## Ag2S2O7 (P-1), (0 0 1) surface, outermost layer O, subsurface Ag
DFT (r2SCAN) results
average surface stress (fxx + fyy)/2 (positive in tension): 0.6 N/m

## Al2O3 (Pbcn), (1 0 0) surface, outermost layer O, subsurface Al
DFT (r2SCAN) results
surface energy σ: 1.59 J/m²
expt.: Al2O3 (phase not stated): mean surface energy 0.905 J/m² (polycrystal)